Task: estimate the r2SCAN+rVV10 result for Na3I2Br (Immm).
Answer: electric field gradient Vzz at I -1.95 ×10²¹ V/m², iodine electric field gradient (EFG) asymmetry parameter 0.56, I quadrupolar coupling constant CQ (absolute value) 32.5 MHz, highest ν_NQR(I) 9.25 MHz, electric field gradient Vzz at Br 2.23 ×10²¹ V/m² and bromine electric field gradient (EFG) asymmetry parameter 0.42

Q: What does r2SCAN+rVV10 give for C10H4Fe2O7S (P-1)?
A: The electric field gradient Vzz at S is -10.5 ×10²¹ V/m², the sulfur electric field gradient (EFG) asymmetry parameter is 0.73, the S quadrupolar coupling constant CQ (absolute value) is 17.6 MHz and the highest ν_NQR(S) is 9.56 MHz.

Q: What does DFT-r2SCAN give for ZrCuSn (P63/mmc)?
A: The electric field gradient Vzz at Zr is -10.4 ×10²¹ V/m², the zirconium electric field gradient (EFG) asymmetry parameter is 0.00, the Zr quadrupolar coupling constant CQ (absolute value) is 44.1 MHz, the highest ν_NQR(Zr) is 13.2 MHz, the electric field gradient Vzz at Cu is -0.56 ×10²¹ V/m² and the copper electric field gradient (EFG) asymmetry parameter is 0.00.

Q: What does DFT-r2SCAN give for Na2Zn(CO3)2 (R-3)?
A: The electric field gradient Vzz at Na is 0.024 ×10²¹ V/m², the sodium electric field gradient (EFG) asymmetry parameter is 0.00, the Na quadrupolar coupling constant CQ (absolute value) is 0.060 MHz, the highest ν_NQR(Na) is 0.030 MHz, the electric field gradient Vzz at Zn is -0.019 ×10²¹ V/m² and the zinc electric field gradient (EFG) asymmetry parameter is 0.00.

Q: What does r2SCAN+rVV10 give for C5H2N2O6U (C2/c)?
A: The electric field gradient Vzz at U is 106 ×10²¹ V/m² and the uranium electric field gradient (EFG) asymmetry parameter is 0.18.

Q: What does DFT-r2SCAN give for V2CrZn (P4/mmm)?
A: The electric field gradient Vzz at V is -0.41 ×10²¹ V/m², the vanadium electric field gradient (EFG) asymmetry parameter is 0.00, the V quadrupolar coupling constant CQ (absolute value) is 0.514 MHz, the highest ν_NQR(V) is 0.110 MHz, the electric field gradient Vzz at Cr is 2.84 ×10²¹ V/m² and the chromium electric field gradient (EFG) asymmetry parameter is 0.00.

Task: estimate the r2SCAN+rVV10 result for VOF3 (P21/c).
Answer: electric field gradient Vzz at V 5.80 ×10²¹ V/m², vanadium electric field gradient (EFG) asymmetry parameter 0.50, V quadrupolar coupling constant CQ (absolute value) 7.29 MHz, highest ν_NQR(V) 1.52 MHz, electric field gradient Vzz at O -1.80 ×10²¹ V/m² and oxygen electric field gradient (EFG) asymmetry parameter 0.70

Q: What does r2SCAN+rVV10 give for BaIn6Br8 (P-3)?
A: The electric field gradient Vzz at Ba is 17.3 ×10²¹ V/m², the barium electric field gradient (EFG) asymmetry parameter is 0.00, the Ba quadrupolar coupling constant CQ (absolute value) is 98.5 MHz, the highest ν_NQR(Ba) is 49.3 MHz, the electric field gradient Vzz at In is -6.02 ×10²¹ V/m² and the indium electric field gradient (EFG) asymmetry parameter is 0.20.

Task: estimate the DFT-r2SCAN result for CaMgAuAl (C2/m).
Answer: electric field gradient Vzz at Ca 2.70 ×10²¹ V/m², calcium electric field gradient (EFG) asymmetry parameter 0.71, Ca quadrupolar coupling constant CQ (absolute value) 2.67 MHz, highest ν_NQR(Ca) 0.541 MHz, electric field gradient Vzz at Mg 1.42 ×10²¹ V/m² and magnesium electric field gradient (EFG) asymmetry parameter 0.68

Task: estimate the DFT-r2SCAN result for CaPt2 (P63/mmc).
Answer: electric field gradient Vzz at Ca -0.11 ×10²¹ V/m², calcium electric field gradient (EFG) asymmetry parameter 0.00, Ca quadrupolar coupling constant CQ (absolute value) 0.113 MHz and highest ν_NQR(Ca) 0.024 MHz

Q: What does DFT-r2SCAN give for LaCo2AlC (Cmcm)?
A: The electric field gradient Vzz at La is -10.3 ×10²¹ V/m², the lanthanum electric field gradient (EFG) asymmetry parameter is 0.07, the La quadrupolar coupling constant CQ (absolute value) is 51.4 MHz, the highest ν_NQR(La) is 11.0 MHz, the electric field gradient Vzz at Co is -3.05 ×10²¹ V/m² and the cobalt electric field gradient (EFG) asymmetry parameter is 0.82.

Q: What does DFT-r2SCAN give for Ba2CaCrN4 (Pmmn)?
A: The electric field gradient Vzz at Ba is 14.8 ×10²¹ V/m², the barium electric field gradient (EFG) asymmetry parameter is 0.32, the Ba quadrupolar coupling constant CQ (absolute value) is 84.2 MHz, the highest ν_NQR(Ba) is 42.8 MHz, the electric field gradient Vzz at Ca is -4.09 ×10²¹ V/m² and the calcium electric field gradient (EFG) asymmetry parameter is 0.05.

Q: What does DFT-r2SCAN give for SrZnOTe (P212121)?
A: The electric field gradient Vzz at Sr is -12.7 ×10²¹ V/m², the strontium electric field gradient (EFG) asymmetry parameter is 0.33, the Sr quadrupolar coupling constant CQ (absolute value) is 93.9 MHz, the highest ν_NQR(Sr) is 15.5 MHz, the electric field gradient Vzz at Zn is -6.63 ×10²¹ V/m² and the zinc electric field gradient (EFG) asymmetry parameter is 0.35.

Task: estimate the DFT-r2SCAN result for Nb2CoB2 (Immm).
Answer: electric field gradient Vzz at Nb 2.03 ×10²¹ V/m², niobium electric field gradient (EFG) asymmetry parameter 0.79, Nb quadrupolar coupling constant CQ (absolute value) 15.7 MHz, highest ν_NQR(Nb) 2.48 MHz, electric field gradient Vzz at Co -1.37 ×10²¹ V/m² and cobalt electric field gradient (EFG) asymmetry parameter 0.43

Q: What does r2SCAN+rVV10 give for BaCu2GeSe4 (P3121)?
A: The electric field gradient Vzz at Ba is 6.24 ×10²¹ V/m², the barium electric field gradient (EFG) asymmetry parameter is 0.19, the Ba quadrupolar coupling constant CQ (absolute value) is 35.6 MHz, the highest ν_NQR(Ba) is 17.9 MHz, the electric field gradient Vzz at Cu is -1.63 ×10²¹ V/m² and the copper electric field gradient (EFG) asymmetry parameter is 0.71.

Task: estimate the DFT-r2SCAN result for Ca2Nb2O7 (Fd-3m).
Answer: electric field gradient Vzz at Ca -9.08 ×10²¹ V/m², calcium electric field gradient (EFG) asymmetry parameter 0.00, Ca quadrupolar coupling constant CQ (absolute value) 8.96 MHz, highest ν_NQR(Ca) 1.92 MHz, electric field gradient Vzz at Nb 2.72 ×10²¹ V/m² and niobium electric field gradient (EFG) asymmetry parameter 0.00

Task: estimate the r2SCAN+rVV10 result for RbAgPaSe3 (Cmcm).
Answer: electric field gradient Vzz at Rb 1.48 ×10²¹ V/m², rubidium electric field gradient (EFG) asymmetry parameter 0.12, Rb quadrupolar coupling constant CQ (absolute value) 4.78 MHz, highest ν_NQR(Rb) 2.40 MHz, electric field gradient Vzz at Ag -2.89 ×10²¹ V/m² and silver electric field gradient (EFG) asymmetry parameter 0.22

Q: What does DFT-r2SCAN give for wurtz-stannite Cu2CdSnS4?
A: The electric field gradient Vzz at Sn is 0.91 ×10²¹ V/m² and the tin electric field gradient (EFG) asymmetry parameter is 0.33.

Task: estimate the r2SCAN+U result for NaLaNiWO6 (P21/m).
Answer: electric field gradient Vzz at W 9.09 ×10²¹ V/m² and tungsten electric field gradient (EFG) asymmetry parameter 0.21

Task: estimate the DFT-r2SCAN result for KBaBP2O8 (Cc).
Answer: electric field gradient Vzz at K 1.87 ×10²¹ V/m², potassium electric field gradient (EFG) asymmetry parameter 0.62, K quadrupolar coupling constant CQ (absolute value) 2.72 MHz, highest ν_NQR(K) 1.45 MHz, electric field gradient Vzz at Ba 10.8 ×10²¹ V/m² and barium electric field gradient (EFG) asymmetry parameter 0.89

Task: estimate the r2SCAN+rVV10 result for Sr2Eu2SbAsO (I4mm).
Answer: electric field gradient Vzz at Eu -25.4 ×10²¹ V/m², europium electric field gradient (EFG) asymmetry parameter 0.16, Eu quadrupolar coupling constant CQ (absolute value) 555 MHz, highest ν_NQR(Eu) 166 MHz, electric field gradient Vzz at Sb -3.50 ×10²¹ V/m² and antimony electric field gradient (EFG) asymmetry parameter 0.00

Q: What does DFT-r2SCAN give for La4NiAg3 (Pmm2)?
A: The electric field gradient Vzz at Ni is 5.33 ×10²¹ V/m², the nickel electric field gradient (EFG) asymmetry parameter is 0.80, the Ni quadrupolar coupling constant CQ (absolute value) is 20.9 MHz and the highest ν_NQR(Ni) is 11.5 MHz.

Q: What does DFT-r2SCAN give for Pd2Au3Ga2 (C2/m)?
A: The electric field gradient Vzz at Pd is -4.77 ×10²¹ V/m², the palladium electric field gradient (EFG) asymmetry parameter is 0.36, the Pd quadrupolar coupling constant CQ (absolute value) is 76.2 MHz, the highest ν_NQR(Pd) is 22.3 MHz, the electric field gradient Vzz at Ga is 5.53 ×10²¹ V/m² and the gallium electric field gradient (EFG) asymmetry parameter is 0.14.

Task: estimate the DFT-r2SCAN result for MnPt15Cu4 (P4/mmm).
Answer: electric field gradient Vzz at Mn -0.34 ×10²¹ V/m², manganese electric field gradient (EFG) asymmetry parameter 0.00, Mn quadrupolar coupling constant CQ (absolute value) 2.69 MHz and highest ν_NQR(Mn) 0.806 MHz

Q: What does DFT-r2SCAN give for Li2PbGeO4 (Pmn21)?
A: The electric field gradient Vzz at Li is 0.185 ×10²¹ V/m², the lithium electric field gradient (EFG) asymmetry parameter is 0.16, the Li quadrupolar coupling constant CQ (absolute value) is 0.179 MHz, the highest ν_NQR(Li) is 0.090 MHz, the electric field gradient Vzz at Pb is 18.7 ×10²¹ V/m² and the lead electric field gradient (EFG) asymmetry parameter is 0.86.

Q: What does r2SCAN+U give for LiCrSi2O6 (C2/c)?
A: The electric field gradient Vzz at Li is -0.105 ×10²¹ V/m², the lithium electric field gradient (EFG) asymmetry parameter is 0.15, the Li quadrupolar coupling constant CQ (absolute value) is 0.102 MHz, the highest ν_NQR(Li) is 0.051 MHz, the electric field gradient Vzz at Cr is 1.14 ×10²¹ V/m² and the chromium electric field gradient (EFG) asymmetry parameter is 0.32.

Q: What does r2SCAN+U give for CaNi2(PO4)2 (C2/c)?
A: The electric field gradient Vzz at Ca is 2.13 ×10²¹ V/m², the calcium electric field gradient (EFG) asymmetry parameter is 0.81, the Ca quadrupolar coupling constant CQ (absolute value) is 2.10 MHz and the highest ν_NQR(Ca) is 0.419 MHz.

Task: estimate the DFT-r2SCAN result for Zr2Ti3Ir (R-3m).
Answer: electric field gradient Vzz at Zr 6.29 ×10²¹ V/m², zirconium electric field gradient (EFG) asymmetry parameter 0.00, Zr quadrupolar coupling constant CQ (absolute value) 26.8 MHz, highest ν_NQR(Zr) 8.03 MHz, electric field gradient Vzz at Ti -2.79 ×10²¹ V/m² and titanium electric field gradient (EFG) asymmetry parameter 0.43

Task: estimate the DFT-r2SCAN result for Cu8SnS8 (P-4m2).
Answer: electric field gradient Vzz at Sn -0.38 ×10²¹ V/m² and tin electric field gradient (EFG) asymmetry parameter 0.00

Task: estimate the r2SCAN+rVV10 result for Rb2Au2SeS (Amm2).
Answer: electric field gradient Vzz at Se -26.9 ×10²¹ V/m², selenium electric field gradient (EFG) asymmetry parameter 0.12, electric field gradient Vzz at S -12.1 ×10²¹ V/m², sulfur electric field gradient (EFG) asymmetry parameter 0.12, S quadrupolar coupling constant CQ (absolute value) 20.3 MHz and highest ν_NQR(S) 10.2 MHz

Task: estimate the DFT-r2SCAN result for Sr2LuOsO6 (P21/c).
Answer: electric field gradient Vzz at Sr -4.12 ×10²¹ V/m², strontium electric field gradient (EFG) asymmetry parameter 0.68, Sr quadrupolar coupling constant CQ (absolute value) 30.4 MHz, highest ν_NQR(Sr) 4.87 MHz, electric field gradient Vzz at Lu 1.81 ×10²¹ V/m² and lutetium electric field gradient (EFG) asymmetry parameter 0.51

Task: estimate the DFT-r2SCAN result for Zr2C (P42/mnm).
Answer: electric field gradient Vzz at Zr 14.9 ×10²¹ V/m², zirconium electric field gradient (EFG) asymmetry parameter 0.77, Zr quadrupolar coupling constant CQ (absolute value) 63.2 MHz, highest ν_NQR(Zr) 17.4 MHz, electric field gradient Vzz at C 0.54 ×10²¹ V/m² and carbon electric field gradient (EFG) asymmetry parameter 0.54